compound  symmetry  system  method  remark  result  experiment
Se  P3_121  -  PBE+D3(BJ)  -  lattice constant a 4.059 Å; lattice constant c 5.136 Å; density 5.367 g/cm³; mean distance to the nearest neighbour 2.445 Å; mean distance from Se to its 2 nearest neighbours 2.445 Å  a = 4.36, c = 4.95 Å (298 K, crystalline), density = 4.79 g/cm³ (hexagonal (metallic))
Ga2TeSe  R3m  sheet, 1 layer  LDA  doubtful  electron affinity 3.98 eV  -
ordered Ga0.375Al0.625Sb0.375As0.625  Cm  -  PBE  -  energy of mixing from Ga3Al5Sb8 and Ga3Al5As8 in the Cm structure 32.67 meV/atom  -
Mo2TiWS8  P-6m2  neutral hydrogen interstitial (H_i), 36-atom cell  rev-vdW-DF2  -  density of states within about 0.4 eV of the Fermi level 0.292 states/eV per atom  -
Mg3S2Se  P3m1  Bi substituting for S (site 2 of 2), 1 in 8  HSE06  -  calculated widest gap near the Fermi level 1.318 eV; calculated gap between filled and empty levels 0.000 eV; net spin moment of the cell 1 μB; largest spin moment on one atom 0.384 μB  -
AlScY2O6  R-3  -  PBEsol  -  mean electron effective mass 0.84 m_e  -
Sc3AlIn2N6  C2/m  -  vdW-DF-cx  doubtful: it includes the strain energy of another functional's geometry  formation energy -1.19 eV/atom  -
Pt2SSe3  P2/m  -  PBE+D3(BJ)  -  mean distance from S to its 3 nearest neighbours 2.423 Å  -
corundum-type In2O3  R-3c  (0001) surface, 7.3 Å film  HSE06@PBE  -  electron affinity 4.90 eV  In2O3 (Ia-3): electron affinity = 4.5 eV
B2CTe  R3m  -  rVV10  -  density of states within about 0.4 eV of the Fermi level 0.213 states/eV per atom  -
InHf2C MAX phase  -  phosphorus incorporated on the carbon sublattice (P_C), 1 in 8  LDA  -  density of states within about 0.4 eV of the Fermi level 0.309 states/eV per atom  -
AlIn2As2Sb  Imm2  (010)-oriented surface, 4.3 Å film  PBEsol  -  electron affinity 3.80 eV  -